DFT results

a free-standing (101) film of 6 cation layers cut from tetragonal (P42/nmc) HfO2, indexed on a 3.6 × 3.6 × 5.2 Å cell, bare, doped with 1 Ti for Hf per 45 Å² cell, dopants in the outermost cation layer by r2SCAN+rVV10 (remark: not checked against measurements; includes the doped film's leaving its phase; the k-mesh can miss a band edge) → ionisation energy at the face closer to the dopants 7.28 eV, IE (face away from the dopants) 4.87 eV, electron affinity of the surface near the dopants 4.58 eV, surface electron affinity on the side of the slab furthest from the dopant atoms 2.17 eV, calculated VBM–CBM gap (counting any surface states) 2.70 eV
beta-Ga2O3, (H_i–Be_Ga) defect complex, charge 0, at a 4-fold site of Ga, Cs symmetry, atom: the defect's Be, with 4 O as neighbours by DFT (r2SCAN) → Einstein frequency along the stiffest axis (all other atoms fixed) 759 1/cm, Einstein-oscillator wavenumber ν̃_E for one atom vibrating along its second-stiffest axis in an otherwise rigid lattice 641 1/cm, single-atom vibrational frequency in the softest direction with all other atoms frozen 411 1/cm